Simulation summary

| crystal | space group | case | method | result |
|---|---|---|---|---|
| rhombohedral CrGaIn2Cl6 | No. 148 | - | r²SCAN+U+rVV10 | heat of formation -1.08 eV per atom |
| IrZn3 | P63/mmc | 193Ir Mössbauer spectrum | r²SCAN | Ir isomer shift relative to Ir metal -0.51 mm/s |
| tetragonal ordered LaMg0.5Zn1.5Pt2 | No. 115 | - | r²SCAN | bandwidth of hyperbolic dispersion 0.00 eV; mean interband ε″ (800–2500 nm) 42 |
| monoclinic AcLa2Rb3Se6 | No. 12 | - | r²SCAN+rVV10 | electric field gradient (EFG) V_zz at lanthanum nuclei 3.95 ×10²¹ V/m²; La quadrupolar asymmetry parameter η_Q 0.00; modulus of the lanthanum nuclear quadrupole coupling e²Qq/h 19.7 MHz; highest La NQR frequency 4.22 MHz; electric field gradient (EFG) V_zz at actinium nuclei 12.4 ×10²¹ V/m²; Ac quadrupolar asymmetry parameter η_Q 0.00 |
| orthorhombic ZnAu5Pd6 | No. 65 | - | r²SCAN | ε″ (interband, 0.5 eV) 25; ε″ (interband, 0.75 eV) 21; ε″ (interband, 1 eV) 30; ε″ (interband, 1.25 eV) 31; ε″ (interband, 1.5 eV) 29; ε″ (interband, 2 eV) 17 |
| tetragonal CoZrAs2 | No. 129 | - | r²SCAN | avg. Bader charge (Zr) 1.68 e; avg. Bader charge (Co) -0.09 e; avg. Bader charge (As) -0.79 e |
| tetragonal CuPt9Mo2 | No. 123 | - | r²SCAN | maximum sphere-projected spin moment 0.82 μB |
| monoclinic Nb2CoMg2O8 | No. 15 | - | r²SCAN+U | single-crystal elastic constant C11 238 GPa; single-crystal elastic constant C12 106 GPa; single-crystal elastic constant C13 102 GPa; single-crystal elastic constant C22 249 GPa; single-crystal elastic constant C23 110 GPa; single-crystal elastic constant C33 280 GPa |
| HfTi2NiPd3As4 | Pm | - | r²SCAN | modulus of the nickel nuclear quadrupole coupling e²Qq/h 2.90 MHz; highest Ni NQR frequency 1.48 MHz |
| orthorhombic Ni2ScB4 | No. 71 | - | r²SCAN | avg. Bader charge (Sc) 1.56 e; avg. Bader charge (Ni) 0.20 e; avg. Bader charge (B) -0.49 e |
| tetragonal PtZrLa | No. 129 | - | r²SCAN | bulk modulus K 91 GPa |
| orthorhombic FeSr4SbO8 | No. 65 | - | r²SCAN+U | total magnetic moment per atom 0.00 μ_B/atom |
| monoclinic AgFeSb6 | No. 12 | - | r²SCAN+rVV10 | saturation magnetic polarisation J_s 0.039 T; spin polarization ratio at the Fermi level 19 % |
| triclinic Fe4SrO8 | No. 2 | - | r²SCAN+U | effective valence band density of states (300 K) 1.3e+20 cm^-3; ΔE to next VB (same spin) 0.55 eV; energy distance to the opposite-spin VBM 0.50 eV |
| tetragonal InMg4Sr5 | No. 123 | - | r²SCAN | average Bader volume per Sr atom 24.9 Å^3; average Bader volume per Mg atom 47.0 Å^3; average Bader volume per In atom 49.2 Å^3 |
| hexagonal Zn3SmP3 | No. 194 | - | r²SCAN | m_e* in the ab plane 0.38 m₀; effective mass of electrons along the crystallographic c axis 0.90 m₀ |
| Mg3Au4Sn | Im-3m | - | r²SCAN | reflectivity at 450 nm 83 %; reflectivity at 550 nm 80 %; reflectivity at 633 nm 85 %; reflectivity at 650 nm 86 % |
| monoclinic SnZn3F8 | No. 8 | - | r²SCAN | heat of formation -2.44 eV per atom |
| rhombohedral AuSbSe2 | No. 166 | - | r²SCAN+rVV10 | shortest Au–Se distance 2.39 Å; shortest Sb–Se distance 2.86 Å |
| hexagonal V2GeN | No. 194 | - | r²SCAN | electron occupation of the 2p subshell per nitrogen atom 4.1; mean energy of the filled nitrogen 2p states measured from the Fermi level -6.36 eV |
| Pb4AlSb3O13 | R3m | - | r²SCAN | electron occupation of the 5s subshell per antimony atom 0.7; centre of gravity of the occupied Sb 5s states with respect to the top of the valence band -8.64 eV; electron occupation of the 5p subshell per antimony atom 1.1; centre of gravity of the occupied Sb 5p states with respect to the top of the valence band -5.23 eV; electron occupation of the 2p subshell per oxygen atom 5.0; centre of gravity of the occupied O 2p states with respect to the top of the valence band -2.82 eV |
| tetragonal Co2LuGe2 | No. 139 | - | r²SCAN | density of states at the Fermi level 0.35 per eV per atom |
| Ni3InN | Pm-3m | - | r²SCAN | ε″ (interband, 0.5 eV) 33; ε″ (interband, 0.75 eV) 26; ε″ (interband, 1 eV) 19; ε″ (interband, 1.25 eV) 17; ε″ (interband, 1.5 eV) 16; ε″ (interband, 2 eV) 8.5 |
| BaRu3O12 | R3c | - | r²SCAN | avg. Bader charge (Ba) 1.70 e; avg. Bader charge (Ru) 2.32 e; avg. Bader charge (O) -0.72 e |
| cubic Bi12Pt4La | No. 204 | - | r²SCAN+rVV10 | reflectivity at 450 nm 60 %; reflectivity at 550 nm 62 %; reflectivity at 633 nm 62 %; reflectivity at 650 nm 62 % |
| tetragonal PdCs3H5 | No. 127 | - | r²SCAN | electron occupation of the 5p subshell per cesium atom 6.0; centre of gravity of the occupied Cs 5p states with respect to the top of the valence band -8.59 eV; electron occupation of the 4d subshell per palladium atom 9.3; centre of gravity of the occupied Pd 4d states with respect to the top of the valence band -1.92 eV; electron occupation of the 1s subshell per hydrogen atom 1.4; centre of gravity of the occupied H 1s states with respect to the top of the valence band -2.14 eV |
| hexagonal In2Pt3Ca | No. 191 | - | r²SCAN | worst-axis resistivity scaling figure of merit ρ_0 × λ 32.3 ×10⁻¹⁶ Ω m² |
| orthorhombic Cd2BO3F | No. 62 | - | r²SCAN | shortest B–O distance 1.38 Å; shortest Cd–O distance 2.23 Å; shortest Cd–F distance 2.27 Å |
| orthorhombic Al2Ba3N4 | No. 52 | - | r²SCAN with spin–orbit coupling | r²SCAN bandgap including SOC 2.03 eV |
| tetragonal Al2PdHf | No. 123 | - | r²SCAN | N_5d(E_F) of Hf in states/(eV·Hf atom) 0.53; N_4d(E_F) of Pd in states/(eV·Pd atom) 0.13; N_3p(E_F) of Al in states/(eV·Al atom) 0.17 |
| RbRhF4 | I4/mcm | - | r²SCAN shifted to the HSE06 gap | real part of the refractive index at 589 nm with the electric field perpendicular to c 1.84; c-axis refractive index at 589 nm 1.67 |
| triclinic VZnCsP6O18 | No. 1 | - | r²SCAN+U | average Bader volume per Cs atom 38.6 Å^3; average Bader volume per Zn atom 8.3 Å^3; average Bader volume per V atom 8.0 Å^3; average Bader volume per P atom 2.9 Å^3; average Bader volume per O atom 16.6 Å^3 |